Calculated properties

At the harmonic transition-state theory on r2SCAN+rVV10//rev-vdW-DF2 level, the decomposition of Si2H6* to SiH3SiH2* + H* over Co/Si-terminated CoSi(100) in the presence of coadsorbed CO (3.4 nm⁻²) (1.17 nm² cell) (remark: the same calculation in rev-vdW-DF2 missed its lab check on clean surfaces' barriers; no saddle was found on the path; the slab's lower magnetic state isn't used) shows a log10 of the backward rate constant in s⁻¹ (300 °C, per site at unit coverages) of 7.7 and a log10 of the reaction probability per collision from the gas (300 °C, if the layer doesn't block it) of 0.0.
According to HSE06, interstitial bromine in fluorite CaF2 (in the lowest form on its migration path) (remark: not checked against measurements) has a lowest principal value of the elastic dipole (positive if it expands the crystal) (charge -1, Fermi level at the valence band top) of 16.8 eV, a middle principal value of the elastic dipole (positive if it expands the crystal) (charge -1, Fermi level at the valence band top) of 19.0 eV and a highest principal value of the elastic dipole (positive if it expands the crystal) (charge -1, Fermi level at the valence band top) of 27.3 eV.
At the r2SCAN+rVV10 level, the etch step (*Br)(*P)InBr2 → the surface without it + InBr3(g) (InBr3 leaving; once the site has reacted with 3 Br2) on clean InP(110) (1.47 nm² cell) (remark: not checked against measurements; it's only for a move to another site; the saddle may be that of another motion) shows an activation barrier of 0.61 eV, a reverse barrier (from an intermediate) of 1.34 eV and an overall barrier (largest rise from any state to a later one, desorption included) of 2.27 eV.
According to RPBE//r2SCAN+rVV10, initially bare rutile SnO2(110), after replacing 3.1 O per nm² by S (1.29 nm² cell) (remark: sensitive to the slab's thickness) has a shift of the vacuum level from the unmodified surface (against the potential deep in the slab) of -0.19 eV.
According to r2SCAN on HSE06 geometries, the complex formed by a substitutional chlorine impurity at the oxygen site and a substitutional chlorine impurity at the oxygen site in α-Al2O3 (space group R-3c) (charge +1, spin 1/2, about C1 symmetry, nucleus: Al with 3 O at 1.78 to 1.80 Å, part of the defect and with the most spin) (remark: this charge is never the stable one; the isotropic part lacks core polarization) has an isotropic ²⁷Al hyperfine coupling a of 1094 MHz and an axial ²⁷Al hyperfine coupling b (A∥ = a + 2b) of 39.9 MHz.
At the r2SCAN level, an O atom (bonded to 2 In and 1 Ga; 3.32 Å from the defect) at an O vacancy holding one H (charge -1; as H on metal; the missing O was bonded to 2 In and 1 Ga; nearest metals Ga at 1.9 Å, In at 2.2 Å, In at 2.3 Å, In at 3.0 Å and In at 3.6 Å) in amorphous InGaO_x (In/Ga = 2/1) (remark: not checked against measurements; a learned potential made the glass; it may ionize in a larger cell; metals trap two of the electrons, and in HSE06 such forms are almost never as stable as charge +1; includes a lasting rearrangement of the glass; without the cell's charged background, about 0.2 eV higher per unit of positive charge; with the core hole its sign may differ) shows an initial-state O 1s binding-energy shift (relative to its element's mean in the defect-free film) of 0.06 eV and an initial-state O 1s binding-energy shift (relative to the same atom without the defect) of 0.14 eV.
At the LAK on r2SCAN geometries level, an O atom (bonded to 3 In; 3.85 Å from the defect) at interstitial H (charge -1; as H on metal; nearest metals In at 1.8 Å, In at 2.1 Å, In at 2.3 Å, In at 2.8 Å and In at 3.5 Å) in amorphous InGaO_x (In/Ga = 3/1) (remark: such values missed their lab check; a learned potential made the glass; usually not the lowest form at this charge) shows a quadrupole coupling C_Q of ¹⁷O of 4.59 MHz.
According to RPBE//rev-vdW-DF2, the reaction Si2Cl6* → 2 SiCl3* on Ni-terminated δ-Ni2Si(100) (axes b < a < c) precovered with 1.9 CH2CHCH2 per nm² (1.05 nm² cell) (remark: the barrier may be too high, as the path starts above the reactants' lowest state; the layer rearranges into a higher form than its reference, and a lower one may exist; the reactant is unbound in this method, so this means little) has an activation barrier from the adsorbed reactant of 2.00 eV.
At the rev-vdW-DF2 level, an ordered monolayer of the phosphonic acid C11H25O4P (R-PO(OH)2 → RPO3H* + ½ H2, R = 11-hydroxyundecyl) on Ag(111) (clean surface) (4.63 molecules per nm², 1 per cell) (remark: this kind of calculation missed its lab check) shows a monolayer thickness (from the uncoated surface's top atom to the molecules', not counting H) of 14.9 Å.
At the ωB97X-D3(BJ) level, the transition state of the gas-phase protolysis MoO2(acac)2 + HN(CH3)2 → MoO2(N(CH3)2)(acac) + Hacac (singlet path; Hacac: acetylacetone (enol), acac: acetylacetonate) shows a magnitude of the imaginary frequency of 75 cm-1 and a total Hirshfeld charge on the first reactant's atoms of -0.03 e.
At the r2SCAN level, an O atom (bonded to 2 Ga and 1 Zn; 2.62 Å from the defect) at interstitial H (charge -1; as H on metal; nearest metals Ga at 1.8 Å, Zn at 1.8 Å, Zn at 2.8 Å, In at 2.9 Å and Ga at 3.1 Å) in amorphous In-Ga-Zn oxide (In:Ga:Zn = 1:3:2) (remark: such values missed their lab check; a learned potential made the glass; usually not the lowest form at this charge) shows a quadrupole coupling C_Q of ¹⁷O of 4.71 MHz and a field-gradient asymmetry η of 0.43.
At the r2SCAN+rVV10 level, the band of the N-H stretch of hydrogen-bonded NH2 bonded to Hf and Si (the higher in wavenumber of 2 such; one mode per cell) at the reacting site after the step N-HfCl3* + NH3 → N-HfCl2(NH2)* + HCl (earlier: HfCl4 binds at N-H and loses Cl as HCl) on β-Si3N4(0001) with surface densities of 6.0 nm⁻² for NH2 and 6.0 nm⁻² for NH (1.5 nm² cell) (remark: the product may have lower forms) shows a mean length of the stretching bonds of 1.022 Å, a Cartesian force constant between the bond's two atoms (along the bond) of 37.6 eV/Å² and a hydrogen-bond length from H to Cl of 2.29 Å.
At the HSE06 level, interstitial C near the interface of Al2O3 on 4H-SiC(0001) (0.6 Å into the amorphous Al2O3 from interface 2, the C face, (000-1), of 4H-SiC against Al2O3, bonded to 1 C + 1 O at charge +2, bonded to 1 Al + 1 C + 1 O at charge -4) (remark: one site in one model; this method missed its lab check) shows an isotropic C-13 hyperfine coupling of the atom with the most spin (charge state -3) of 99.0 MHz.
At the LAK with a full core hole on r2SCAN geometries level, an O atom (neighbours Zn at 1.92 Å (which has 4 O), In at 2.05 Å (5 O), In at 2.12 Å (5 O); 2.5 Å from the defect) at an O vacancy (charge +2; the missing O was bonded to 3 In and 1 Zn; nearest metals In at 2.3 Å, In at 2.5 Å, In at 2.6 Å, In at 2.8 Å and Zn at 2.9 Å) in amorphous InZnO_x (In/Zn = 2/1) (1 eV broadening, energy scale calibrated to ZnO's measured peak) (remark: such values missed their lab check; a learned potential made the glass; includes a lasting rearrangement of the glass) shows an onset of the O K-edge absorption (where the cross-section reaches 0.25 Mb) of 531.04 eV, a centroid of the O K-edge absorption (over 528 to 548 eV) of 538.38 eV, a peak energy of the O K-edge absorption (1st of 5 peaks) of 532.8 eV, a peak energy of the O K-edge absorption (2nd of 5 peaks) of 537.1 eV, a peak energy of the O K-edge absorption (3rd of 5 peaks) of 539.8 eV and a peak energy of the O K-edge absorption (4th of 5 peaks) of 542.2 eV.
According to LAK on r2SCAN geometries, an O atom (bonded to 3 In and 1 Zn; 3.41 Å from the defect) at interstitial H (charge -1; as a hydroxyl; nearest metals Zn at 2.5 Å, Zn at 2.6 Å, In at 2.7 Å, In at 2.7 Å and In at 2.8 Å) in amorphous InZnO_x (In/Zn = 5/1) (remark: such values missed their lab check; a learned potential made the glass; it may ionize in a larger cell; metals trap two of the electrons, and in HSE06 such forms are almost never as stable as charge +1) has a quadrupole coupling C_Q of ¹⁷O of -0.96 MHz.
At the PBEsol on rescaled r2SCAN geometries level, B trapped at a vacancy of Al in ScAl (space group Pm-3m) (B next to 8 Sc and 6 Al) (remark: not checked against measurements) shows a binding energy of interstitial B to the vacancy (positive if they attract, without zero-point energy) of 0.97 eV and a binding energy of interstitial B to the vacancy (positive if they attract, with zero-point energy from r2SCAN) of 1.04 eV.
At the r2SCAN level, N-site-doped AlN (P63mc, [As]/([As]+[N]) = 2.78%, N_As = 1.3×10²¹ cm⁻³) (periodic array of neutral dopants, at the undoped r2SCAN lattice, site symmetry 3m) (remark: not checked against measurements) shows a mean nearest-neighbor distance of As of 2.222 Å, a shortest nearest-neighbor distance of As of 2.209 Å, a longest nearest-neighbor distance of As of 2.261 Å, a displacement of As from the lattice site of 0.07 Å and a mean nearest-neighbor distance of the replaced atom in the undoped host of 1.891 Å.
At the DD-PBE0 on HSE06 geometries level, Ga on As's site next to Te on As's site in zinc-blende GaAs (space group F-43m) (charge 0, spin 1/2, about Cs symmetry, nucleus: Ga with 1 Ga at 2.39 Å, 2 As at 2.44 Å and 1 Te at 2.77 Å, 2.39 Å from the atom with the most spin) shows a net spin on the atom (in its Voronoi cell) of 0.042 electrons.
At the PBEsol (partly with r2SCAN force constants) + T-matrix and Boltzmann transport level, a substitutional sodium impurity at the gallium site in ZnInGaO4 (space group R3m) (ordered model, charge -2, no free-carrier scattering, 1e20 defects/cm³) (remark: the same calculation in r2SCAN missed its lab check on dopants that give free carriers; the defect's scattering is probably a little low; the real, disordered material conducts heat much less well) shows a mean phonon-defect scattering rate (1.5 THz) of 2.7 ns⁻¹.
At the r2SCAN+rVV10 level, wurtzite Al0.67Sc0.33N alloyed with Ca and Ti at 8.33% and 8.33% of the cation sites, respectively (stress-free, one quasi-random Al24Sc16Ti4Ca4N48 cell) shows a mean Born effective charge of Al (perpendicular to c) of 2.72 e, a mean Born effective charge of Al (along c) of 2.77 e, a mean Born effective charge of Sc (perpendicular to c) of 3.03 e, a mean Born effective charge of Sc (along c) of 3.34 e, a mean Born effective charge of Ti (perpendicular to c) of 3.52 e and a mean Born effective charge of Ti (along c) of 3.96 e.
According to harmonic transition-state theory on optB88-vdW//rev-vdW-DF2, the reaction SiH3F* → SiH2F* + H* on Si-terminated ZrSi2(021) (axes c < a < b) (remark: the same calculation in rev-vdW-DF2 missed its lab check on barriers; the barrier may be too low, as DFT didn't follow the whole path) has a log10 of the forward rate constant in s⁻¹ (200 °C) of 9.7, a log10 of the forward rate constant in s⁻¹ (300 °C) of 10.2, a log10 of the forward rate constant in s⁻¹ (400 °C) of 10.6, a log10 of the backward rate constant in s⁻¹ (300 °C, per site at unit coverages) of 1.3 and a log10 of the reaction probability per collision from the gas (300 °C) of -1.5.
At the r2SCAN on r2SCAN+rVV10 geometries level, hexagonal 2H-MoSe2 (P63/mmc) with Mo sites 4.17% occupied by Ru (6.7×10²⁰ dopants/cm³) (bulk layered crystal, periodic array of neutral dopants, at the undoped r2SCAN+rVV10 lattice, site symmetry mm2, no spin-orbit coupling) (remark: not checked against measurements; another form is close in energy, and other methods may prefer it) shows a band velocity relative to the undoped band's (corrected for the array's band folding, conduction band, at the level that one electron per dopant would reach) of 0.99, a spectral weight kept by the unfolded band (conduction band, at the level that one electron per dopant would reach) of 75 %, a share of the band on Ru (conduction band, at the level that one electron per dopant would reach) of 2.8 % and a share of the band on the replaced atom before doping (conduction band, at the level that one electron per dopant would reach) of 3.1 %.
At the HSE06 at r2SCAN's lattice level, B on Ga's site next to a vacancy of N in wurtzite GaN (space group P63mc) (charge +3, Cs symmetry, local vibrational mode: the highest of 9) shows a harmonic wavenumber of 972 cm-1.
According to RPBE//r2SCAN+rVV10, the reaction NH2* + H* → NH* + H2(g) (elimination from an adsorbed fragment; the group's H leaves with the other site's H) at two bonded surface atoms (Al-NH2 and N-H) on otherwise uncovered (10-10) surface of AlN (1.23 nm² cell) (remark: not checked against measurements; other bonds change too; the initial surface has a lower form; the path's product lies well above the lowest; the surface rearranged as it relaxed) has a reaction energy (to the separated products) of 4.24 eV and a reaction energy (to the adsorbed products, before desorption) of 4.27 eV.